amorphous HfO2 with 6.7 OH per nm², carrying the product of O-H* + RuCpEt(CO)2 → O-RuEt(CO)2* + CpH, reaction RuEt(CO)2* + H2 → RuH(CO)2* + C2H6, in-plane cell area 1.19 nm², pressure of the gas 10 Pa by transition-state theory on r2SCAN+rVV10 (remark: not checked against measurements; one patch of a glass that a learned potential made; the precursor's own reaction is doubtful) -> log10 of the reverse rate constant in s⁻¹ at 250 °C 2.6, decadic logarithm of the reaction probability per incident molecule at 250 °C -6.8